Calculated properties

At the PBEsol level, InB₃N₂As₂ [R3m] (under 4 GPa) shows a ΔV/V0 of -2.602 %.

According to GW (G0W0 from PBE), RbSnBr₂I [P4/mmm] has a theoretical Eg^dir of 0.878 eV.

According to PBEsol, fluorite-type Al₂Cu (under 5 GPa) has an a-axis lattice constant of 5.638 Å, a density ρ of 4.354 g/cm^3, a mean nearest-neighbour (NN) spacing of 2.442 Å, a smallest first-neighbour distance of copper of 2.442 Å, a longest Cu–neighbour distance in the first coordination sphere of 2.442 Å and a ΔV/V0 of -4.345 %. Experiment gives Al2Cu (θ, I4/mcm) at ambient pressure a density of 4.27 g/cm³.

According to r2SCAN, Sr3RhFeO6 [R-3c] has a largest local spin magnetic moment μ_spin of 4.020 μ_B.

According to PBEsol, PtCuAl₂ [P2/m] (-1.5% (001) biaxial strain) has a theoretical E_gap of 0.00 eV.

According to LDA, VNbS₄ [Cmmm] (under 4 GPa) has a N(E) within ~0.2 eV of EF of 0.614 states/eV per atom.

According to rev-vdW-DF2, Sn₂SSe [Pmn2₁] has a longest S–neighbour distance in the first coordination sphere of 2.714 Å.

According to PBE, LaFeTe3 [Pm-3m] has a N(E) within ~0.2 eV of EF of 1.393 states/eV per atom, a spin polarization near the Fermi level of -64.74 % and a largest local spin magnetic moment μ_spin of 2.371 μ_B.

At the MACE-MPA-0 (machine-learned potential) level, Si₃GeSn₂ [Cm] (under uniaxial strain of -2.25% in the [001] direction) shows a mean atomic volume of 25.2 Å^3/atom.

According to PBEsol+D3(BJ), Li₄AgCuBi₂ [R3m] has a N(E) within ~0.2 eV of EF of 0.061 states/eV per atom.

According to PBE, InGaAlP₃ [P3m1] has a theoretical Eg^dir of 0.982 eV.

At the PBEsol level, Ti₂Ag [I4/mmm] (under 1.5 GPa) shows an a-axis lattice constant of 2.878 Å, a density ρ of 6.892 g/cm^3, a mean nearest-neighbour (NN) spacing of 2.797 Å and an average Ti-site bond length (12 nearest neighbors) of 2.837 Å. In the lab, Ti2Ag (MoSi2 type (C11b), I4/mmm) at ambient pressure shows a = 2.95 Å.

According to PBEsol, InSb (+3% biaxial (001) strain at constant perpendicular cell length) has an E(ε) − E(0) of 15.07 meV per atom and a mean in-plane normal stress in the tension-positive convention of 2.530 GPa.

According to SevenNet-0 (machine-learned potential), InAlS₃ [R3c] (-1% (0001) biaxial strain) has a mean atomic volume of 19.6 Å^3/atom.

According to HSE06@PBE, CdIn₂Se₄ [I-4] (using the ZnIn₂Se₄ cell parameters) has a theoretical E_gap of 1.58 eV. Experiment gives unstrained CdIn2Se4 (β, I-4) a band gap of 1.3 eV (indirect, absorption edge).

At the PET-OMAD-S (machine-learned potential) level, TaNbRu₂ [P4/mmm] (+1.5% (001) biaxial strain) shows an E(ε) − E(0) of 5.977 meV per atom and a mean in-plane normal stress in the tension-positive convention of 3.807 GPa.

According to PBEsol, Hf₂Zr₃Pb [P-6m2] has a theoretical E_gap of 0.00 eV.

At the PET-OMat-S (machine-learned potential) level, TmZrSb [I4/mmm] shows a mean atomic volume of 24.8 Å^3/atom.

At the PET-OMAD-S (machine-learned potential) level, Tl₂In₂IClBr₂ [P4mm] (under uniaxial strain of -3.6% in the [110] direction) shows an E(ε) − E(0) of 3.293 meV per atom and a uniaxial stress (tension positive) of -0.977 GPa.

At the HSE06 level, CdZnSc₄O₈ [F-43m] (shear strain of +4.5% between the [110] and [001] directions) shows a theoretical E_gap of 4.63 eV.

According to PBEsol, NaAgIn₂S₄ [C2/m] has a smallest first-neighbour distance of sodium of 2.796 Å and a longest Na–neighbour distance in the first coordination sphere of 2.869 Å.

At the EAM (force field) level, AuAg3 [Cmmm] (-1.5% uniaxial strain along [001]) shows a mean atomic volume of 16.8 Å^3/atom.

According to PET-MAD-S 1.6 (machine-learned potential), RuPt [R-3m] has a mean atomic volume of 14.3 Å^3/atom.

At the MACE-MPA-0 (machine-learned potential) level, hexagonal Rb3Sb [P63/mmc] (-3% uniaxial strain along [1-100]) shows an E(ε) − E(0) of 1.502 meV per atom and a uniaxial stress (tension positive) of -0.333 GPa.